DFT results

Within hybrid DFT (HSE06), C at the O position in beta-calcium tetraborate (site 4b at 0.23 0.86 0.66) (remark: further charges may be stable) is found to have a (4+/2+) charge transition level above the VBM of 1.76 eV, a (4+/2+) charge transition level below the CBM of 6.83 eV, a (2+/+) charge transition level above the VBM of 2.09 eV, a (2+/+) charge transition level below the CBM of 6.50 eV, a (+/0) charge transition level above the VBM of 2.11 eV and a (+/0) charge transition level below the CBM of 6.48 eV.

Sb on Ge's site in stannite Ag2CdGeSe4 in I-42m was studied in r2SCAN+rVV10 with HSE06 band edges, where its (+/0) charge transition level above the VBM equals 0.67 eV and its (+/0) charge transition level below the CBM equals 0.20 eV.

Within r2SCAN with HSE06 band edges, interstitial Al in GaAl3O6 in R-3 (remark: further charges may be stable) is found to have a (3+/+) charge transition level above the VBM of 5.35 eV and a (3+/+) charge transition level below the CBM of 1.53 eV.

Within DD-RSH-CAM, a vacant O site in C₂₂H₂₄N₄O₄Zn in P1̄, No. 2 (site 2i at 0.12 0.82 0.14) is found to have a (2+/0) charge transition level above the VBM of 1.58 eV and a (2+/0) charge transition level below the CBM of 2.98 eV.

Within DFT (r2SCAN), antisite Si on the C sublattice paired with interstitial C in 4H-silicon carbide (remark: Si_C–C_i(+2) has rearranged away from the named sites) is found to have a (2+/0) charge transition level above the VBM of 1.87 eV.

Interstitial Zn in BaZn2(PO4)2 in P21/c was studied in r2SCAN with HSE06 band edges (remark: further charges may be stable), where its (2+/0) charge transition level above the VBM equals 3.42 eV and its (2+/0) charge transition level below the CBM equals 2.70 eV.

Interstitial N in BeGeN2 in Pna21 was studied in hybrid DFT (HSE06), where its (2+/+) charge transition level above the VBM equals 0.35 eV, its (2+/+) charge transition level below the CBM equals 4.68 eV, its (+/0) charge transition level above the VBM equals 1.81 eV, its (+/0) charge transition level below the CBM equals 3.22 eV, its (0/−) charge transition level above the VBM equals 2.63 eV and its (0/−) charge transition level below the CBM equals 2.39 eV.

N at the O position in Sr₂Ca(BO₃)₂ in R3̄m, No. 166 was studied in hybrid DFT (HSE06) (remark: The perfect crystal gains by a distortion that a defect or a carrier set off in another calculation, so it is probably unstable at 0 K, and these numbers are for the undistorted form), where its (+/0) charge transition level above the VBM equals 0.48 eV, its (+/0) charge transition level below the CBM equals 4.74 eV, its (0/−) charge transition level above the VBM equals 2.42 eV and its (0/−) charge transition level below the CBM equals 2.80 eV.

Ge at the Al position paired with Zr at the Al position in sapphire (aluminum oxide) was studied in PBE0, where its (2+/0) charge transition level above the VBM equals 5.06 eV, its (0/−) charge transition level above the VBM equals 7.10 eV and its (−/2−) charge transition level above the VBM equals 7.31 eV.

Sb at the Sn position in strontium stannate in Imma, No. 74 was studied in DD-RSH-CAM (remark: further charges may be stable; The perfect crystal gains by a distortion that a defect or a carrier set off in another calculation, so it is probably unstable at 0 K, and these numbers are for the undistorted form), where its (+/0) charge transition level above the VBM equals 4.79 eV and its (+/0) charge transition level below the CBM equals 0.02 eV.

A vacant Ca site paired with a vacant F site in alpha-calcium fluoride was studied in DFT (r2SCAN), where its (0/−) charge transition level above the VBM equals 0.53 eV and its (−/2−) charge transition level above the VBM equals 7.75 eV.

Within r2SCAN with HSE06 band edges, F at the O position in TiSnO₄ in Cm, No. 8 (site 2a at 0.12 0 0.78) (remark: further charges may be stable) is found to have a (+/0) charge transition level above the VBM of 3.12 eV and a (+/0) charge transition level below the CBM of 0.56 eV.